## ThSiS (I4/mmm), Ge_Si, on 1 of 10 sublattice sites
DFT (r2SCAN) results
lattice parameter a: 3.917 Å
cell length c: 17.21 Å
doped-site bond distance d_avg, averaged over the 8 nearest neighbours: 2.951 Å
relative variation of the volume per atom: 0.251 %

## Ge2CO2 (I-4m2)
r2SCAN+D3(BJ) results
lattice parameter a: 3.119 Å
cell length c: 12.03 Å
crystallographic density D_x: 5.370 g/cm^3
mean nearest-neighbour (NN) spacing: 1.830 Å
average interlayer distance d: 6.015 Å

## CdZn3Se2Te2 (Pm), Cl_Se (next to 1 Cd and 3 Zn), on 1 of 8 sublattice sites
DFT (r2SCAN) results
lattice parameter a: 5.974 Å
lattice constant b: 4.262 Å
cell length c: 8.599 Å
doped-site bond distance d_avg, averaged over the 4 nearest neighbours: 2.754 Å
relative variation of the volume per atom: 1.542 %

## HfSiO4 (Cmmm)
DFT (r2SCAN) results
lattice parameter a: 6.309 Å
lattice constant b: 6.500 Å
cell length c: 2.949 Å
crystallographic density D_x: 7.431 g/cm^3
mean nearest-neighbour (NN) spacing: 1.843 Å
min. internuclear distance: 1.758 Å
observed: HfSiO4 (hafnon, zircon type, I41/amd): density = 7 g/cm³